WC run on WVGe2Si2 in Cmmm, (010) face, film thickness 4.0 Å finished: electronic density of states near the Fermi level (within about 0.2 eV) = 1.239 states/eV per atom
GGA-PBEsol run on rock-salt indium phosphide, (110) face, film thickness 9.7 Å finished: electronic density of states near the Fermi level (within about 0.2 eV) = 0.541 states/eV per atom
GGA-PBE run on Li-Ag-Sn compound Li2AgSn in Fm-3m finished: electronic density of states near the Fermi level (within about 0.2 eV) = 0.300 states/eV per atom, average Fermi velocity = 10.42 10⁵ m/s
r²SCAN run on ordered NbS1.5Te0.5 in Pmn2_1, nanosheet, 4-layer stack finished: electronic density of states near the Fermi level (within about 0.2 eV) = 0.687 states/eV per atom
rev-vdW-DF2 run on manganese iron telluride (MnFeTe2) in P-4m2 finished: electronic density of states near the Fermi level (within about 0.2 eV) = 0.515 states/eV per atom, average Fermi velocity = 3.764 10⁵ m/s, spin polarisation in the vicinity of the Fermi level = 26.45 %, maximum spin magnetic moment on a single atom = 2.219 Bohr magnetons
r2SCAN+rVV10 run on hafnium tantalum germanide (HfTa2Ge6) in C222 finished: electronic density of states near the Fermi level (within about 0.2 eV) = 0.235 states/eV per atom
r²SCAN run on ZrMoSe2Te2 in Pm, sheet, 2 layers finished: electronic density of states near the Fermi level (within about 0.2 eV) = 0.528 states/eV per atom
GGA-PBE run on tantalum niobium molybdenum carbide (Ta2Nb2Mo2C3) in C2/m, (001) face, film thickness 7.0 Å finished: electronic density of states near the Fermi level (within about 0.2 eV) = 0.809 states/eV per atom
BLYP run on titanium nitride (Ti3N2) in R-3c, (0001) face, film thickness 9.5 Å finished: electronic density of states near the Fermi level (within about 0.2 eV) = 0.838 states/eV per atom
LDA run on Co-Au-Cu-In compound CoAuCuIn in F-43m, (110) face, film thickness 6.4 Å finished: electronic density of states near the Fermi level (within about 0.2 eV) = 1.033 states/eV per atom
r²SCAN run on Ag-Cu-Al compound AgCu2Al3 in P2/m, (110) face, film thickness 9.5 Å finished: electronic density of states near the Fermi level (within about 0.2 eV) = 0.228 states/eV per atom
PBE+rVV10L run on HgSiCSe in R3m, sheet, 2 layers finished: electronic density of states near the Fermi level (within about 0.2 eV) = 0.355 states/eV per atom